Simulation summary

We ran rev-vdW-DF2 on a 6-atom Mg cluster on Si(100)-(2×1), with one H on each dimer atom (unreacted with the surface) (remark: the same calculation in r2SCAN+rVV10 missed its lab check; a lower flat form between the capping groups may have been missed; a larger cell may hold a lower, longer shape; rests on an intact structure that is metastable against reacting with the surface) and found that its energy of the heaped or upright form less the flat-lying form is -0.33 eV.
We ran r²SCAN+rVV10//rev-vdW-DF2 on the elementary step Ir(CH₂CHCH₂)₃* → Ir(CH₂CHCH₂)₂(CH₂CHCH)* + H* on CH₂CHCH₂-covered Ir(211) with 2.2 preadsorbed CH₂CHCH₂ per nm² (periodic surface cell of 1.82 square nanometres) (remark: the same calculation in rev-vdW-DF2 missed its lab check on clean surfaces' barriers) and found that its activation barrier from the adsorbed reactant is 0.22 eV, its energy of the transition state relative to the gas-phase reactant is -3.11 eV and its energy of the transition state less that on the clean surface, both relative to the gas is 3.04 eV.
When Ba on Zn's site in MgZn7Se8 (space group F-43m) (an ordered alloy, on the 4b site with 4 Se neighbours at a mean 2.47 Å, with the pure elements as reservoirs) is calculated with rev-vdW-DF2 with HSE06 band edges (remark: not converged with the cell's size; not checked against measurements), the formation energy with Fermi level in mid gap is -0.73 eV and the most stable charge with Fermi level in mid gap is 0.00 e.
We ran PBEsol on Mn on Au's site at the 1/2⟨110⟩ edge dislocation in gold (Au) (space group Fm3̄m) (b = 1/2⟨110⟩, line direction ⟨112⟩, slip plane (111), defect spacing of 10.0 Å along the line) (remark: the same calculation in r2SCAN missed its lab check in other metals; only the best place tried, as it's hardly bound or is repelled) and found that its binding energy to the dislocation (positive if they attract) is 0.02 eV.
We ran r²SCAN+rVV10 on tetragonal SrTiO₃(001) with SrO termination, initially bare, after uptake of 14.9 HF/nm² (in-plane supercell area: 1.21 nm2) (remark: a rebuilt layer, which a real surface needn't reach) and found that its shift of the vacuum level from the unmodified surface (against the potential deep in the slab) is 3.10 eV.
We ran r²SCAN+rVV10 on an O atom (bonded to H and P; donating an H bond to O) of intact adsorbed BuPO3H2 on a-Al₂O₃ (7.2 OH/nm²) (surface coverage 0.45 nm⁻²) (remark: one small patch, and a learned potential made the glass; the surface is metastable, as it has a lower form) and found that its bond length O-H is 1.08 Å, its bond length O-P is 1.53 Å, its hydrogen-bond length from H to its acceptor (donated to O) is 1.42 Å and its height above the adsorbate-free surface's top heavy atom is 1.4 Å.
When an ordered monolayer of the phosphonic acid C7H9O3P (R-PO(OH)2 → RPO3H* + ½ H2, R = benzyl) on bare Pt(111) (5 molecules per nm², 2 per cell) is calculated with BEEF-vdW on rev-vdW-DF2 geometries (remark: not checked against measurements), the reaction energy per molecule (from the uncoated surface and the gas, negative if favourable) is -0.11 eV and the work function of the uncoated surface is 5.91 eV.
When the reaction SiH3CH3* → SiH2CH3* + H* on Si-terminated tetragonal WSi2(112) precovered with 16.9 F per nm² (1.24 nm² cell) is calculated with rev-vdW-DF2 (remark: this method missed its lab check on clean surfaces' barriers; the surface itself rearranges; the layer rearranges into a lower form than its reference; the layer has a lower arrangement that the search missed; counts from the reactant's rearranged layer; the top may be too high, as its layer is in a higher form than the reactant's; may include a further rebuilding of the surface), the activation barrier from the adsorbed reactant is 1.84 eV.
When the reaction In-O + NH3 → In-NH2 + H-O of one molecule with one In-O bond in a-In₂O₃ (transition state at a representative In–O bond (2.24 Å), attacked In environment 6 O, leaving O environment 4 In at 99°, 100° and 103° to the bond) is calculated with r²SCAN+rVV10 (remark: a learned potential made the glass; other bonds change too; the attacked bond doesn't fully break), the distance from the attacked In to the leaving O is 2.59 Å, the distance from the attacked In to the molecule's N is 2.59 Å, the distance from the molecule's N to the transferred H is 1.45 Å and the distance from the leaving O to the transferred H is 1.05 Å.
We ran r2SCAN on interstitial Cl in ScAl7N8 (space group Cm) (an ordered alloy) (remark: the guest may have taken a host atom's site; this charge state isn't settled) and found that its distance from the Cl atom to its nearest neighbour, Al (charge +4) is 2.29 Å.
When Sc incorporated on the Al sublattice in Al₃YN₄ (space group Cm) (ordered compound, not a random alloy, Wyckoff site 2a, 4 × N at d_avg = 1.95 Å) is calculated with r2SCAN, the distance from the Sc atom to its nearest neighbour, N (charge 0) is 2.04 Å and the displacement of the Sc atom from the lattice site (charge 0) is 0.14 Å.
We ran r2SCAN on interstitial O near SiO₂ on the (0001)/(000-1) faces of 4H-SiC, model 3 (2.8 Å into the amorphous SiO₂ from interface 1, the Si face, (0001), of 4H-SiC against SiO₂, bonded to 2 Si at charge 0, bonded to 2 Si at charge -2) (remark: one site in one model; the same calculation in HSE06 missed its lab check) and found that its transition level above valence band of 4H-SiC (-1/-2) is 1.56 eV.
When an F atom (bonded to In of the surface) of the adsorbed product of the step WF6 → WF5* + F* on bare InP(110) (coverage 0.68 per nm²) is calculated with HSE06 ΔSCF on r²SCAN+rVV10 geometries (remark: not checked against measurements; the product may have lower forms), the core-level F 1s binding-energy shift (relative to F bonded to W in gaseous WF6) is -6.13 eV.
We ran PBEsol on r²SCAN geometries on Mo diffusing interstitially in tantalum nitride (TaN) (space group P6̄2m) (remark: not checked against measurements; may not be converged with the cell's size; a lower path may be missing) and found that its solution energy at the highest saddle (against bulk Mo) is 11.35 eV.
We ran r²SCAN+rVV10 on substoichiometric polar Pca2_1 HfO₂ with uncompensated oxygen vacancies occupying 3.12% of the O sublattice (film normal (111), +2% biaxial strain, Hf₃₂O₆₂ supercell, collective polarization reversal through Pbcm (No. 57), oxygen crossing the cation planes) and found that its volume per cation site (at the transition state) is 32.98 Å³ and its calculated band gap (at the transition state) is 1.91 eV.
We ran r²SCAN+rVV10 on a lone Au adatom on stepped Hf(0001) at the B step (triangular microfacet) (remark: this method missed its lab check on metal adatoms; the slab's magnetism may be an artefact) and found that its adsorption energy at the step's foot, from the free atom (negative if bound) is -5.245 eV.
We ran RPBE//rev-vdW-DF2 on the reaction Ru(C2H5)Cp(CO)2* → Ru(C2H5)Cp(CO)* + CO* on Ru(0001) precovered with 5.0 O per nm² (1.59 nm² cell) and found that its energy of the transition state relative to the gas-phase reactant is 0.35 eV and its energy of the transition state less that on the clean surface, both relative to the gas is 0.64 eV.
When the reaction Si-O + H2O → Si-OH + H-O of one molecule with one Si-O bond in a-TiSi₂O₆ (local environment of one typical 1.61 Å bond: 4 O around the attacked Si, 1 Si and 1 Ti around the departing O, with a 139° bond angle at the latter) is calculated with PBE0-D3(BJ) on r²SCAN+rVV10 geometries (remark: the same calculation in r2SCAN+rVV10 missed its lab check on reaction energies; a learned potential made the glass; other bonds change too; the search is unsure in glasses with a metal; the attacked bond doesn't fully break; counted from a lower form of the glass), the reaction energy (from the free gas and the empty glass, negative if favourable) is 0.26 eV.
When an In atom (bonded to 6 O; 2.60 Å from the defect) at an O vacancy (charge +2; the missing O was bonded to 4 In; nearest metals In at 2.2 Å, In at 2.4 Å, In at 2.6 Å, Ga at 2.7 Å and In at 2.8 Å) in a-In–Ga–Zn–O with cation ratio In:Ga:Zn = 2:3:1 is calculated with r2SCAN (remark: not checked against measurements; a learned potential made the glass; without the cell's charged background, about 0.2 eV higher per unit of positive charge; with the core hole its sign may differ), the initial-state In 1s binding-energy shift (relative to its element's mean in the defect-free film) is -0.04 eV and the initial-state In 1s binding-energy shift (relative to the same atom without the defect) is 0.38 eV.
When I-adsorbed W(110) (θ = 7.1 I/nm², initially adsorbate-free surface) (in-plane supercell area: 0.85 nm2) is calculated with RPBE//r²SCAN+rVV10 (remark: r2SCAN+rVV10 missed its lab check on level shifts), the work function is 3.69 eV and the change in work function from the unmodified surface is -0.96 eV.
When interstitial hydrogen in amorphous indium tantalum oxide (In:Ta = 5:1) (site average) is calculated with r2SCAN (remark: a learned potential made the glass; not checked against measurements; the RPA puts such levels lower in energy; single trapped electrons weren't searched, and may be lower in hybrids), the transition level below conduction band (+1/-1, counting only the hydride at -1) is -0.99 eV.
We ran LAK on r²SCAN geometries on an O atom (bonded to 2 In and 1 Ga; 3.11 Å from the defect) at an O vacancy (charge +2; the missing O was bonded to 2 In and 1 Ga; nearest metals Ga at 2.2 Å, In at 2.3 Å, In at 2.4 Å, Zn at 3.0 Å and In at 3.0 Å) in a-In–Ga–Zn–O with cation ratio In:Ga:Zn = 4:1:1 (remark: such values missed their lab check; a learned potential made the glass; includes a lasting rearrangement of the glass) and found that its quadrupole coupling C_Q of ¹⁷O is 1.84 MHz.
We ran PBE0-D3(BJ)//ωB97X-D3(BJ) on the gas-phase protolysis Ti(N(CH3)2)2Cl2 + HCOOH → Ti(N(CH3)2)(HCOO)Cl2 + HN(CH3)2 (remark: the same calculation in ωB97M-V missed its lab check on transition metals' reaction enthalpies) and found that its reaction enthalpy at 298 K is -32.7 kJ/mol.
When the gas-phase WOF₄ + AlI₃ ligand-exchange product complex before dissociation into WOF₃I and AlFI₂ (singlet state) is calculated with PW6B95-D3(BJ)//ωB97X-D3(BJ) (ωB97X-V for some structures) (remark: not checked against measurements), the enthalpy at 298 K relative to the separated reactants is -122.0 kJ/mol.